DFT results

Calculations on CaPb2PSb [P3m1] with GGA-PBEsol yield a lowest ω_opt(Γ) (< 0 if imaginary) of 39.35 1/cm.
With r²SCAN, we obtain for YFeO3 [P63/mmc] (spins ferromagnetic) a maximum site-projected spin moment of 4.124 μB.